Simulation summary

A surface Zn atom (bonded to 4 O; 1.8 Å below the adsorbate-free surface's top heavy atom) beside intact adsorbed RuCp2 on bare amorphous InGaZnO4 substrate (coverage 0.86 per nm²) was studied in PBEsol ΔSCF on r2SCAN+rVV10 geometries (remark: its lab check passed, but had no case like this; one small patch, and a learned potential made the glass; a bond of the surface opens), where its core-level Zn 2p3/2 binding-energy shift (relative to the substrate's own line) equals 0.33 eV.